First-principles data

AlN (wurtzite), B content 4.17% and Lu content 4.17% of cation sites, zero stress, single Al₄₄B₂Lu₂N₄₈ SQS, lowest-energy unconstrained switching path found, 48 f.u. reversed / DFT-LDA (remark: not checked against measurements) / polarization reversal barrier: 84.6 meV per formula unit